[PBEsol on HSE06 geometries] magnesium monoxide, Mg-site vacancy complexed with Mg-site Sc, charge 0, spin 1/2, about Cs symmetry, nucleus: Mg with 6 O at 2.01 to 2.22 Å, 2.22 Å from the atom with the most spin (remark: HSE06, which gave the structure, may spread the hole too far): magnesium-25 quadrupole coupling constant eQV_zz/h = 2.48 MHz, Voronoi spin population of the atom = 0.006 electrons